Computed values

Crystal & System & Functional & Remark & Direct nonradiative multiphonon hole capture cross section at T = 300 K, initial charge state +1 [cm²] \\
\hline
monoclinic HfO$_{2}$ & complex of lanthanum substituting for hafnium and an oxygen vacancy ($\mathrm{La_{Hf}}$–$\mathrm{V_{O}}$), O site with Hf coordination number 3 and average bond distance 2.08 Å, supercell moment 1 μB for charge +2, 0 μB for charge +1 & DD-r²SCAN + one-dimensional multiphonon theory with HSE06 coupling & the host also self-traps holes; from an extrapolated curve; such values missed their lab check badly, and real capture can be far faster & 2.1e-17 \\